DFT results

MgY2Se4 (Fd-3m), Se vacancy | r2SCAN+rVV10 with HSE06 band edges (remark: further charges may be stable) | photoluminescence linewidth at 300 K for recombination of a valence-band hole with the defect in charge state +1: 0.49 eV
Zn4SeS3 (R3m), interstitial S | r2SCAN with HSE06 band edges | PL band width W(300 K) for electron capture by the +1 state: 0.33 eV